Relaxed structures from a DFT study of O at the Σ3 (111)[1-10] symmetric tilt grain boundary (coherent twin) in fcc Ir

They can include metastable forms and reference structures, such as a clean host or a free molecule. Learned potentials proposed many of the starting structures, and made any amorphous part.

A bicrystal and its third vector (Ir143O), relaxed in r2SCAN:
144
Lattice="8.1564 -4.7091 0 8.1564 4.7091 0 0 0 26.6253" pbc="T T T"
Ir 6.119 -3.533 -0.001
Ir 8.836 -3.533 0
Ir 2.04 -1.178 0
Ir 4.759 -1.178 -0.001
Ir 7.478 -1.177 0
Ir 10.197 -1.176 0
Ir 12.916 -1.177 0
Ir 3.401 1.176 0
Ir 6.118 1.177 -0.001
Ir 8.837 1.176 -0.001
Ir 11.556 1.176 -0.001
Ir 7.478 3.531 -0.001
Ir 7.482 -4.315 2.225
Ir 3.399 -1.96 2.231
Ir 6.121 -1.964 2.231
Ir 8.838 -1.963 2.229
Ir 11.555 -1.963 2.229
Ir 2.04 0.393 2.229
Ir 4.755 0.394 2.225
Ir 7.48 0.39 2.231
Ir 10.197 0.387 2.225
Ir 12.913 0.391 2.231
Ir 6.116 2.745 2.231
Ir 8.837 2.749 2.231
Ir 4.759 -2.748 4.436
Ir 7.475 -2.746 4.439
Ir 10.197 -2.748 4.442
Ir 3.399 -0.396 4.439
Ir 6.113 -0.39 4.429
Ir 8.834 -0.392 4.439
Ir 11.559 -0.392 4.439
Ir 14.28 -0.39 4.429
Ir 4.761 1.964 4.439
Ir 7.478 1.962 4.436
Ir 10.197 1.955 4.428
Ir 8.838 4.313 4.439
Ir 6.123 -3.531 6.656
Ir 8.842 -3.53 6.661
Ir 4.756 -1.174 6.656
Ir 7.476 -1.177 6.658
Ir 10.197 -1.183 6.661
Ir 12.917 -1.177 6.658
Ir 3.395 1.179 6.661
Ir 6.114 1.178 6.656
Ir 8.839 1.172 6.656
Ir 11.554 1.172 6.656
Ir 7.481 3.535 6.656
Ir 10.196 3.529 6.658
Ir 7.482 -4.315 8.903
Ir 6.103 -1.968 8.883
Ir 8.712 -1.89 8.895
Ir 11.681 -1.89 8.895
Ir 2.04 0.247 8.895
Ir 4.755 0.394 8.902
Ir 7.474 0.408 8.883
Ir 10.196 0.387 8.902
Ir 12.919 0.408 8.883
Ir 6.134 2.741 8.883
Ir 8.825 2.735 8.883
Ir 11.568 2.735 8.883
O 10.196 -2.748 9.883
Ir 4.759 -2.748 11.088
Ir 7.488 -2.75 11.115
Ir 0.684 -0.383 11.115
Ir 3.396 -0.383 11.115
Ir 6.116 -0.392 11.097
Ir 8.844 -0.401 11.115
Ir 11.549 -0.401 11.115
Ir 14.276 -0.392 11.097
Ir 4.748 1.96 11.115
Ir 7.478 1.962 11.088
Ir 10.196 1.959 11.097
Ir 8.857 -3.521 13.283
Ir 2.04 -1.164 13.305
Ir 4.763 -1.175 13.315
Ir 7.489 -1.185 13.305
Ir 10.196 -1.201 13.283
Ir 12.903 -1.185 13.305
Ir 3.379 1.189 13.283
Ir 6.118 1.172 13.315
Ir 8.841 1.179 13.315
Ir 11.551 1.179 13.315
Ir 14.275 1.172 13.315
Ir 7.473 3.534 13.315
Ir 4.759 -2.748 15.538
Ir 7.48 -2.748 15.535
Ir 10.196 -2.748 15.498
Ir 0.681 -0.39 15.535
Ir 3.399 -0.39 15.535
Ir 6.119 -0.393 15.537
Ir 8.839 -0.395 15.535
Ir 11.554 -0.395 15.535
Ir 14.274 -0.393 15.537
Ir 4.756 1.961 15.535
Ir 7.477 1.962 15.538
Ir 10.196 1.963 15.537
Ir 7.479 -4.316 17.745
Ir 3.399 -1.96 17.74
Ir 6.12 -1.963 17.74
Ir 8.839 -1.964 17.743
Ir 11.553 -1.964 17.743
Ir 2.04 0.395 17.743
Ir 4.757 0.393 17.745
Ir 7.479 0.39 17.74
Ir 10.196 0.39 17.745
Ir 12.913 0.39 17.74
Ir 6.116 2.746 17.74
Ir 8.837 2.749 17.74
Ir 6.118 -3.532 19.965
Ir 8.838 -3.532 19.966
Ir 2.04 -1.177 19.965
Ir 4.759 -1.179 19.965
Ir 7.478 -1.178 19.965
Ir 10.196 -1.179 19.966
Ir 12.915 -1.178 19.965
Ir 3.399 1.177 19.966
Ir 6.119 1.177 19.965
Ir 8.837 1.177 19.965
Ir 11.556 1.177 19.965
Ir 7.477 3.531 19.965
Ir 4.759 -2.748 22.187
Ir 7.478 -2.748 22.189
Ir 10.197 -2.748 22.189
Ir 0.68 -0.393 22.189
Ir 3.4 -0.393 22.189
Ir 6.119 -0.394 22.187
Ir 8.837 -0.393 22.189
Ir 11.556 -0.393 22.189
Ir 14.274 -0.394 22.187
Ir 4.759 1.961 22.189
Ir 7.478 1.962 22.187
Ir 10.196 1.963 22.187
Ir 7.478 -4.317 24.395
Ir 3.4 -1.964 24.396
Ir 6.117 -1.962 24.396
Ir 8.838 -1.963 24.397
Ir 11.555 -1.963 24.397
Ir 2.04 0.392 24.397
Ir 4.758 0.392 24.395
Ir 7.477 0.392 24.396
Ir 10.197 0.391 24.395
Ir 12.916 0.392 24.396
Ir 6.119 2.747 24.396
Ir 8.837 2.746 24.396

A bicrystal and its third vector (Ir59O), relaxed in r2SCAN:
60
Lattice="4.0782 2.3546 0.0008 -5.4376 4.7091 -0.0004 0.0039 0.0023 26.6135" pbc="T T T"
Ir 0.678 1.177 0.005
Ir -3.4 3.532 0.002
Ir -0.681 3.532 0.002
Ir 2.039 3.532 -0.001
Ir -2.04 5.887 -0.001
Ir -2.035 2.75 2.235
Ir 0.682 2.746 2.227
Ir 3.402 2.75 2.227
Ir -3.399 5.105 2.227
Ir -0.676 5.105 2.236
Ir -0.676 1.966 4.444
Ir 2.044 1.965 4.438
Ir -4.753 4.319 4.444
Ir -2.044 4.318 4.432
Ir 0.678 4.313 4.433
Ir 0.684 1.181 6.658
Ir -3.4 3.531 6.66
Ir -0.682 3.532 6.661
Ir 2.044 3.526 6.658
Ir -2.042 5.895 6.658
Ir -2.039 2.734 8.895
Ir 0.565 2.828 8.906
Ir 3.518 2.817 8.914
Ir -3.386 4.963 8.906
Ir -0.691 5.109 8.896
O 2.041 1.964 9.917
Ir -0.662 1.934 11.134
Ir -4.774 4.346 11.134
Ir -2.027 4.307 11.119
Ir 0.677 4.333 11.12
Ir 0.7 1.19 13.277
Ir -0.657 3.53 13.309
Ir 2.045 3.515 13.29
Ir -3.389 3.552 13.308
Ir -2.051 5.9 13.29
Ir -0.675 1.964 15.527
Ir 2.045 1.966 15.487
Ir -4.754 4.32 15.527
Ir -2.032 4.323 15.529
Ir 0.688 4.321 15.53
Ir 0.686 2.749 17.731
Ir -2.03 2.75 17.729
Ir 3.405 2.751 17.738
Ir -3.394 5.107 17.731
Ir -0.673 5.108 17.73
Ir 0.688 1.182 19.955
Ir -3.39 3.536 19.954
Ir -0.672 3.538 19.955
Ir 2.047 3.537 19.956
Ir -2.031 5.892 19.956
Ir -0.672 1.968 22.18
Ir 2.048 1.968 22.176
Ir -4.749 4.322 22.18
Ir -2.029 4.322 22.175
Ir 0.689 4.324 22.176
Ir -2.031 2.753 24.386
Ir 0.689 2.753 24.386
Ir 3.41 2.754 24.386
Ir -3.389 5.107 24.386
Ir -0.671 5.107 24.387

A bicrystal and its third vector (Ir35O), relaxed in r2SCAN:
36
Lattice="4.0782 -2.3546 0 4.0782 2.3546 0 0.0001 0.0003 26.6027" pbc="T T T"
Ir 4.759 -1.176 0.002
Ir 3.397 1.179 0.003
Ir 6.117 1.176 0.003
Ir 3.4 -1.96 2.233
Ir 2.039 0.391 2.233
Ir 4.756 0.394 2.233
Ir 0.68 -0.391 4.447
Ir 3.399 -0.391 4.447
Ir 6.118 -0.391 4.426
Ir 2.039 -1.174 6.658
Ir 4.758 -1.175 6.658
Ir 3.4 1.179 6.659
Ir 3.501 -1.901 8.917
Ir 2.04 0.277 8.917
Ir 4.656 0.454 8.917
O 6.117 -0.39 9.992
Ir 0.68 -0.39 11.166
Ir 3.399 -0.39 11.166
Ir 4.785 -1.159 13.282
Ir 6.117 1.148 13.282
Ir 3.371 1.195 13.282
Ir 0.68 -0.39 15.519
Ir 3.398 -0.39 15.519
Ir 6.117 -0.39 15.484
Ir 3.398 -1.96 17.72
Ir 2.039 0.396 17.72
Ir 4.759 0.395 17.72
Ir 2.039 -1.175 19.943
Ir 4.759 -1.175 19.943
Ir 3.398 1.18 19.943
Ir 0.68 -0.391 22.17
Ir 3.399 -0.391 22.17
Ir 6.118 -0.391 22.16
Ir 3.398 -1.961 24.374
Ir 2.039 0.394 24.374
Ir 4.758 0.394 24.374
